Calculated properties

With r²SCAN+rVV10, we obtain for one He atom in Ga2O3 in the amorphous state (at one cell's lowest site, centred 2.43 Å from the nearest atom of the undisturbed glass, closest contact He to O 2.50 Å, at rest) (remark: a learned potential made the glass) a harmonic wavenumber of the guest with the glass held still (highest mode) of 320 cm-1, a harmonic wavenumber of the guest with the glass held still (2nd highest mode) of 230 cm-1 and a harmonic wavenumber of the guest with the glass held still (3rd highest mode) of 190 cm-1.

With r²SCAN+rVV10, we obtain for one NH3 molecule in FSG (SiOF) with 7 at.% F (modeled as Si36F8O68) (at one cell's lowest site, centred 2.38 Å from the nearest atom of the undisturbed glass, closest contact N to Si 1.99 Å, at rest) (remark: the glass is a bond-switching model) a harmonic wavenumber of the guest with the glass held still (7th highest mode) of 810 cm-1, a harmonic wavenumber of the guest with the glass held still (8th highest mode) of 770 cm-1, a harmonic wavenumber of the guest with the glass held still (9th highest mode) of 410 cm-1, a harmonic wavenumber of the guest with the glass held still (10th highest mode) of 260 cm-1, a harmonic wavenumber of the guest with the glass held still (11th highest mode) of 230 cm-1 and a harmonic wavenumber of the guest with the glass held still (12th highest mode) of 210 cm-1.